Calculated properties

Crystal, Case, Theory, Remark, "Hirshfeld atomic spin moment, Al [μB]", Total spin moment of the cell [μB]
Al (single atom) / pristine free-standing graphene, at its landing site, r²SCAN+rVV10, the spin state depends on the k-mesh, 0.00, 0
one Al atom on free-standing monolayer 1H-WS2 with one W vacancy, where it lands, r²SCAN+rVV10, the spin state depends on the k-mesh, 0.09, 3